Computed values

Q: What does r2SCAN+rVV10 give for near-interface Ge dangling bond (back bonds: 2 Ge, 1 O) in Al₂O₃ on Ge(001) (0.3 Å into the Ge from interface 2, the lower (001) face of Ge against Al2O3, total charge 0, reaction: Ge-H + HF → Ge-F + H2) (remark: one path at one site in one model; the products have a lower arrangement; not checked against measurements)?
A: The energy of the final state relative to the neutral passivated site alone and HF in the gas is 0.59 eV.

Task: estimate the HSE06 result for a Si dangling bond with threefold C back-bonding near the nitrided SiO₂/4H-SiC interfaces on the polar c-plane faces (0.7 Å into the 4H-SiC from interface 1, the Si face, (0001), of 4H-SiC against nitrided SiO2, total charge 0, reaction: Si-H + HF → Si-F + H2) (remark: one path at one site in one model; the products have a lower arrangement; not checked against measurements).
Answer: energy of the final state relative to the neutral passivated site alone and HF in the gas -0.76 eV